Simulation summary

Compound & Symmetry & Method & Result \\
\hline
Ca3Au2 & #148 & DFT (r2SCAN) & plasma frequency 2.84 eV; rms Fermi velocity 3.96 ×10⁵ m/s; resistivity times mean free path 25.9 ×10⁻¹⁶ Ω m²; lowest plasma frequency 2.66 eV; highest plasma frequency 3.16 eV; resistivity times mean free path along best axis 22.2 ×10⁻¹⁶ Ω m² \\
Hg3MoTe2F6 & #12 & hybrid DFT (HSE06) & calculated band gap 1.88 eV \\